Simulation summary

compound	symmetry	case	method	remark	result
IrCo$_{8}$	I4/mmm	-	DFT (r2SCAN)	-	formation energy 0.0 eV/atom
Ta2O5	Cmmm	Y substituting for Ta, 1 in 8	BLYP	doubtful: the moment doesn't fit the electron count, so bands are partly filled on this k-mesh	net spin moment of the cell 0.958 μB; largest spin moment on one atom 0.199 μB